DFT results

Within DFT-r2SCAN, Au6Pd (R-3m, #166) is found to have an average Bader charge of Pd of 0.09 e and an average Bader charge of Au of -0.02 e.

CaTi3O7 (Pnma) was studied in DFT-r2SCAN, where its average Bader charge of Ca equals 1.65 e, its average Bader charge of Ti equals 2.24 e and its average Bader charge of O equals -1.20 e.

Within r2SCAN+rVV10, Ba2LaNpS6 (P21/c) is found to have an average Bader charge of Ba of 1.52 e, an average Bader charge of La of 1.90 e, an average Bader charge of Np of 2.07 e and an average Bader charge of S of -1.17 e.

InSnVBr6 (P312) was studied in r2SCAN+U+rVV10, where its average Bader charge of In equals 0.81 e, its average Bader charge of Sn equals 1.35 e, its average Bader charge of V equals 1.43 e and its average Bader charge of Br equals -0.60 e.

Within DFT-r2SCAN, Nb8Ta3 (C2/m, #12) is found to have an average Bader charge of Ta of -0.13 e and an average Bader charge of Nb of 0.05 e.

Within DFT-r2SCAN, AuCu3-type Sn3Gd is found to have an average Bader charge of Gd of 1.41 e and an average Bader charge of Sn of -0.47 e.

BiAu4Ca3 (R-3m, #166) was studied in DFT-r2SCAN, where its average Bader charge of Ca equals 1.42 e, its average Bader charge of Au equals -1.05 e and its average Bader charge of Bi equals -0.08 e.

Within DFT-r2SCAN, LaScAg2 (P4/mmm) is found to have an average Bader charge of La of 1.16 e, an average Bader charge of Sc of 1.55 e and an average Bader charge of Ag of -1.35 e.